First-principles data

Task: estimate the harmonic transition-state theory on optB88-vdW//rev-vdW-DF2 result for the decomposition of adsorbed cyclo[CH2CH2CHCHCH] to adsorbed cyclopentadiene and adsorbed H on Cu(111) (remark: the same calculation in rev-vdW-DF2 missed its lab check on barriers).
Answer: log₁₀ of the forward rate constant kf (s⁻¹) at 200 °C 7.7, log₁₀ of the forward rate constant kf (s⁻¹) at 300 °C 8.7, log₁₀ of the forward rate constant kf (s⁻¹) at 400 °C 9.4 and log10 of the reverse rate coefficient in s⁻¹ per surface site at 300 °C, for unit coverages of the reacting species 8.9

Q: What does LAK on r2SCAN geometries give for an O atom (bonded to 2 In and 1 Ga at 1.84 to 2.13 Å) in amorphous InGaZnO4 generated with a cooling rate of 3 K/ps (defect-free, melt-quenched sample 7) (remark: such values missed their lab check; a learned potential made the glass)?
A: The C_Q(¹⁷O) is 4.71 MHz.